Computed values

Formula  Symmetry  Case  Method  Remark  Result
5-atom zinc cluster on the (0001) surface of titanium  -  unreacted on the surface  r²SCAN+rVV10  this method missed its lab check; a larger cell may hold a lower, longer shape; the slab's magnetism may be an artefact; the heaped form may be barely stable, or a saddle  E(heaped or upright) − E(flat-lying) 1.17 eV
gaseous RhCl(CO)  -  name: carbonylchlororhodium  G0W0@ωB97X-D3(BJ)//ωB97X-D3(BJ)  not checked against measurements; a ground state's spin is unsure  binding energy of the occupied level numbered 13 from the HOMO, degenerate sets counted once 23.3 eV; binding energy of the occupied level numbered 14 from the HOMO, degenerate sets counted once 36.1 eV
α-cristobalite SiO2(101) with 4.9 single silanols per nm²  -  surface O atom (bonded to Si, and to Y of the adsorbate; accepting an H bond from O; 0.3 Å below the adsorbate-free surface's top heavy atom) beside the adsorbed product of the step O-H* + YCp3 → O-Y(C5H5)2* + CpH, coverage 0.61 per nm²  r²SCAN+rVV10  the product may have lower forms  O–Si bond length 1.59 Å; O–Y(ads) bond length 2.20 Å; H-to-acceptor distance in the hydrogen bond received from oxygen 2.16 Å
amorphous Ga-Zn-O with Ga:Zn = 2:1  -  O atom (bonded to 2 Ga and 1 Zn at 1.80 to 1.91 Å), melt-quench model no. 4, without defects  r²SCAN with semicore states  such values missed their lab check; a learned potential made the glass  ¹⁷O C_Q 4.67 MHz
niobium-doped α-Ga₂O₃ (R-3c), 3.12% Ga-site substitution, 1.3×10²¹ cm⁻³  -  periodically repeated neutral dopants, lattice constants fixed at the undoped r2SCAN values, no SOC  TASK on r²SCAN geometries  not checked against measurements; other states lie between the host-like edges  calculated E_g between filled and empty bands (doped supercell, sampled k-points) 0.208 eV
IrAl  Pm3̄m  vacancy-mediated Sn diffusion, starting from Sn_Ir + V_Ir, lowest-energy pair with Sn moved to the Al site  RPBE on r²SCAN geometries  not checked against measurements; a lower resting form in this method isn't counted; may not be converged with the cell's size; the host rearranges differently round the pair and the lone vacancy  vacancy–solute binding energy, positive for attraction 0.14 eV
anatase TiO₂  -  Sc at the Ti position, charge 0, spin 1/2, about C2v symmetry, nucleus: Sc with 6 O at 2.03 to 2.24 Å, part of the defect, 2.24 Å from the atom with the most spin  r²SCAN on HSE06 geometries  a lower, rearranged state exists  Voronoi spin population of the atom -0.005 electrons
gaseous Al(EtCp)Me2  -  name: (ethylcyclopentadienyl)dimethylaluminium  G0W0@ωB97X-D3(BJ)//ωB97X-D3(BJ)  not checked against measurements  binding energy of the occupied level numbered 20 from the HOMO, degenerate sets counted once 24.8 eV; binding energy of the occupied level numbered 21 from the HOMO, degenerate sets counted once 27.4 eV
H on O's site in a stack of amorphous HfO2 between Ru(0001) electrodes  -  9.0 Å from the electrode's outer plane at interface 1, in the amorphous HfO2, at a site bonded to 3 Hf, 10.5×10¹³ per cm²  DFT (r2SCAN)  one site in one model; includes another atom's leaving its site; another charge is nearly as low  charge state of the defect when the electrode sets the Fermi level 3 e; number of electrons transferred from the defect to the electrode (Bader) 1.15; QTAIM atomic charge of H 0.61 e; shortest interatomic distance from the H atom to a bonded neighbor, O 0.990 Å
MoSi₂  I4/mmm  vacancy-mediated La diffusion, substitutional on the Si site, paired with V_Si  PBEsol on r²SCAN geometries  not checked against measurements; activation energies built on it missed their lab check  in-plane migration barrier, (001) plane 1.89 eV; upper limit on the migration energy for diffusion in all three dimensions 2.93 eV; maximum saddle-point energy of the dopant-moving jumps, with the lowest dopant–vacancy pair as zero 0.11 eV
As₂Se₃  C2/m  Cd at the As position, at the 4i position with 6 Se nearest neighbours at 2.68 Å on average  r²SCAN+rVV10 with HSE06 band edges + a hydrogenic model with r²SCAN's band mass  this method missed its lab check  acceptor ionization energy (0/-1) 0.00 eV; transition level ε(0/-1) measured down from the CBM 1.06 eV
single Mn atom adsorbed at the B step edge (triangular microfacet) of Os(0001)  -  -  transition-state theory on PBEsol with r²SCAN+rVV10's prefactor  the same calculation in r2SCAN+rVV10 missed its lab check on barriers  Γ_hop per path for step descent at 25 °C 780 s⁻¹; Γ_hop per path for step descent at 100 °C 64000 s⁻¹; Γ_hop per path for step descent at 250 °C 9.8e+06 s⁻¹; Γ_hop per path for step descent at 400 °C 1.6e+08 s⁻¹